Simulation summary

We ran r2SCAN on Na<sub>2</sub>ZnHgAs<sub>2</sub> in P-4m2 and found that its formation energy referenced to the P4/nmm phases of NaZnAs and NaHgAs is 33.65 meV per atom.
Measurements on Pd (fcc, Fm-3m) find a mean surface energy of 2.1 J/m². When the (0001) surface of dhcp Pd in P6<sub>3</sub>/mmc (11.3 Å thick) is calculated with PBEsol, the specific surface energy is 1.6 J/m^2.
When the (100) surface of Cd<sub>2</sub>ZnTe<sub>3</sub> in I-4m2 (9.0 Å thick) is calculated with LDA+U, the EA is 4.0 eV.
We ran PBE on the (11-20) surface of InGaP2 in R-3m (3.8 Å film) and found that its electronic density of states near the Fermi level (within about 0.2 eV) is 0.207 states/eV per atom.